Simulation summary

## monoclinic HfO2(-111) hydroxylated to 2.3 bridged and 2.3 terminal OH groups/nm², surface Hf atom (bonded to 6 O, and to S of the adsorbate; 1.8 Å below the adsorbate-free surface's top heavy atom) beside intact adsorbed BuSH, surface coverage 0.76 nm⁻²
r2SCAN ΔSCF on r2SCAN+rVV10 geometries results
remark: its lab check passed, but had no case like this; less sure for a transition metal in a compound
binding energy offset of the hafnium 4f7/2 photoemission peak from the substrate's own peak: 0.07 eV
initial-state contribution to the Hf 4f7/2 core-level shift relative to the substrate peak: 0.08 eV
Hf 4f7/2 core-level shift from the substrate line (final-state part only): -0.01 eV